First-principles data

compound; space group; system; theory; remark; maximum zone-center phonon frequency (no LO-TO splitting) [cm-1]
CaPtZnAl₂; #107; -; PBEsol; without LO-TO splitting; 321
LaAgO; P4/nmm; -; HSE06; without LO-TO splitting; 443
ordered LiGaS₁.₅Se₀.₅; #5; +4.5% shear strain between [001] and [010]; r2SCAN; without LO-TO splitting; 377
TlAlS₂; #140; -; PET-OMat-S (machine-learned potential); without LO-TO splitting; 477